We ran r2SCAN on an O atom (of a hydroxyl; neighbours Zn at 2.02 Å (which has 4 O), In at 2.09 Å (5 O); H at 0.982 Å; 0.98 Å from the defect) at interstitial H (charge -1; as a hydroxyl; nearest metals Zn at 2.4 Å, In at 2.6 Å, In at 2.6 Å, In at 2.9 Å and Zn at 3.2 Å) in low-density amorphous structure of InGaZnO₄ at 4.75 grams per cubic centimetre (remark: such values missed their lab check; a learned potential made the glass; it may ionize in a larger cell; metals trap two of the electrons, and in HSE06 such forms are almost never as stable as charge +1) and found that its NQCC C_Q for ¹⁷O is -5.47 MHz and its quadrupolar asymmetry parameter ηQ is 0.82.